Simulation summary

rhombohedral LaCuO3, (10-10) biaxial strain, ε∥ = -1.5%, ε⊥ = 0 by SCAN -> density of states within about 0.2 eV of the Fermi level 0.248 states/eV per atom
rhombohedral Zr2CO (R-3m, No. 166) by r2SCAN+SOC -> density of states within about 0.2 eV of the Fermi level 0.281 states/eV per atom, mean Fermi velocity 6.788 10⁵ m/s, Drude plasma energy (mean over directions) 5.807 eV, Drude plasma energy (in the basal plane) 6.668 eV, Drude plasma energy (along c) 3.498 eV, resistivity times mean free path, ρλ (mean over directions) 12.45 10⁻¹⁶ Ω m²
orthorhombic Cu2GeS2Se (Imm2, No. 44) by PBEsol -> density of states within about 0.2 eV of the Fermi level 0.064 states/eV per atom, shear modulus (Hill average) 33.52 GPa, Young's modulus (Hill average) 88.38 GPa, Poisson's ratio (Hill average) 0.318, longitudinal speed of sound in a polycrystal 5.011 km/s, transverse speed of sound in a polycrystal 2.587 km/s
monoclinic SrAs2 (P2_1/m, No. 11) by PBEsol -> density of states within about 0.2 eV of the Fermi level 0.142 states/eV per atom
orthorhombic AuSnSb2 (Cmmm, No. 65) by LDA -> density of states within about 0.2 eV of the Fermi level 0.448 states/eV per atom, mean Fermi velocity 9.497 10⁵ m/s
L12 TiPd3 (Pm-3m), +3% uniaxial strain along [111], other dimensions held by HSE06 -> density of states within about 0.2 eV of the Fermi level 0.324 states/eV per atom, mean Fermi velocity 3.033 10⁵ m/s, energy relative to the unstrained cell 13.47 meV/atom, uniaxial stress, positive in tension 9.297 GPa
tetragonal WPtCd (P4/nmm, No. 129) by PBEsol -> density of states within about 0.2 eV of the Fermi level 0.437 states/eV per atom
tetragonal PtCuAg2 (P4mm, No. 99) by r²SCAN -> density of states within about 0.2 eV of the Fermi level 0.326 states/eV per atom, mean Fermi velocity 8.957 10⁵ m/s, Drude plasma energy (mean over directions) 6.924 eV, Drude plasma energy (in the basal plane) 7.143 eV, Drude plasma energy (along c) 6.465 eV, resistivity times mean free path, ρλ (mean over directions) 9.795 10⁻¹⁶ Ω m²
tetragonal WRu2Ni (P4/mmm, No. 123), +2% uniaxial deformation along [001], cell otherwise fixed by WC -> density of states within about 0.2 eV of the Fermi level 0.640 states/eV per atom, mean Fermi velocity 4.296 10⁵ m/s
monoclinic AuGeAs2 (C2/m, No. 12), (100) biaxial strain, ε∥ = +3%, ε⊥ = 0 by LDA -> density of states within about 0.2 eV of the Fermi level 0.327 states/eV per atom, mean Fermi velocity 8.723 10⁵ m/s
monoclinic Ga5NSb4 (Cm, No. 8) by optB88-vdW -> density of states within about 0.2 eV of the Fermi level 0.089 states/eV per atom
trigonal RbMoTeO6 (P312, No. 149) by PBEsol+U (remark: doubtful: a missing or small moment may come from starting with too little spin, or none) -> density of states within about 0.2 eV of the Fermi level 0.198 states/eV per atom
tetragonal Nb2W (I4/mmm, No. 139) by PBEsol -> density of states within about 0.2 eV of the Fermi level 0.942 states/eV per atom, mean Fermi velocity 5.456 10⁵ m/s
rock-salt InAs (Fm-3m, No. 225), (001) biaxial strain, ε∥ = +2%, ε⊥ = 0 by vdW-DF3-opt2 -> density of states within about 0.2 eV of the Fermi level 0.627 states/eV per atom, mean Fermi velocity 7.987 10⁵ m/s, energy relative to the unstrained cell 8.421 meV/atom, mean in-plane stress, positive in tension 2.854 GPa
orthorhombic VCr3B2 (Fmm2, No. 42), +1.6% uniaxial deformation along [001], cell otherwise fixed by vdW-DF3-opt2 -> density of states within about 0.2 eV of the Fermi level 0.826 states/eV per atom, energy relative to the unstrained cell 3.856 meV/atom, uniaxial stress, positive in tension 8.057 GPa
hexagonal Ca2PdCuP2 (P-6m2, No. 187) by vdW-DF-cx -> density of states within about 0.2 eV of the Fermi level 0.276 states/eV per atom
Ti3W (Immm) by vdW-DF-C09 -> density of states within about 0.2 eV of the Fermi level 1.462 states/eV per atom, mean Fermi velocity 2.696 10⁵ m/s
tetragonal Ni5CuAl4 (P4/mmm, No. 123) by HSE06 -> density of states within about 0.2 eV of the Fermi level 0.308 states/eV per atom
ZrTi3Si4 (Cm), -2% uniaxial strain along [100] by PBEsol -> density of states within about 0.2 eV of the Fermi level 0.393 states/eV per atom, energy relative to the unstrained cell 3.279 meV/atom, uniaxial stress, positive in tension -3.320 GPa
infinite-layer SrCuO2 by MS-PBEl -> density of states within about 0.2 eV of the Fermi level 0.176 states/eV per atom, mean Fermi velocity 6.919 10⁵ m/s
Zr3SiSe (Cmcm) by HSE12 -> density of states within about 0.2 eV of the Fermi level 0.243 states/eV per atom
hexagonal PdCu6Ge (P-6m2, No. 187) by HISS -> density of states within about 0.2 eV of the Fermi level 0.227 states/eV per atom
C15 ZrCo2 (Fd-3m), +0.8% uniaxial strain along [001] by TM -> density of states within about 0.2 eV of the Fermi level 1.264 states/eV per atom, energy relative to the unstrained cell 0.585 meV/atom, uniaxial stress, positive in tension 1.746 GPa
orthorhombic Fe2InB2 (Cmmm, No. 65) by r2SCAN+SOC (remark: not the ground state) -> density of states within about 0.2 eV of the Fermi level 0.275 states/eV per atom, largest spin moment on one atom 1.593 μB, largest orbital moment on one atom, in size 0.013 μB
HfGaAl (Imma) by HSE06 -> density of states within about 0.2 eV of the Fermi level 0.170 states/eV per atom
orthorhombic TiNbCN (Pmm2, No. 25) by TM -> density of states within about 0.2 eV of the Fermi level 0.791 states/eV per atom, mean Fermi velocity 2.520 10⁵ m/s
rhombohedral InScO2 (R-3m, No. 166) by HSE06 -> density of states within about 0.2 eV of the Fermi level 0.175 states/eV per atom, mean Fermi velocity 3.783 10⁵ m/s
tetragonal RuRh4Ti5 (P4/mmm, No. 123) by HSEsol -> density of states within about 0.2 eV of the Fermi level 0.749 states/eV per atom
TiNb2N3 (Cm) by HISS -> density of states within about 0.2 eV of the Fermi level 0.472 states/eV per atom
orthorhombic Y3GaSe2 (Immm, No. 71), +1% equibiaxial strain in (001) by HSE03 -> density of states within about 0.2 eV of the Fermi level 0.177 states/eV per atom, energy relative to the unstrained cell 2.019 meV/atom, mean in-plane stress, positive in tension 1.323 GPa
Sn3C5 (P-43m) by SCAN -> density of states within about 0.2 eV of the Fermi level 0.170 states/eV per atom
tetragonal Y2Sc2Sn2N (I4/mmm, No. 139) by LDA -> density of states within about 0.2 eV of the Fermi level 0.853 states/eV per atom